DFT results

| Crystal | Space group | Functional | Remark | Result |
|---|---|---|---|---|
| Ba6Ni7F26 | No. 71 | r²SCAN+U | has imaginary modes | largest phonon frequency in the Brillouin zone 513 cm⁻¹ |
| Na2MgSiO4 | No. 33 | DFT (r2SCAN) | - | averaged Na self-IFC 64 N/m; averaged Mg self-IFC 236 N/m; averaged Si self-IFC 733 N/m; averaged O self-IFC 283 N/m |
| YAs3O9 | No. 9 | DFT (r2SCAN) | without LO-TO splitting | highest-frequency Γ mode without LO–TO splitting 1019 cm⁻¹ |
| LiAuF4 | No. 15 | DFT (r2SCAN) | - | average ħω_LO 58 meV |